Simulation summary

orthorhombic W2IrCu [Pmm2], in the W2IrPt lattice by PBEsol => computed band gap 0.0 eV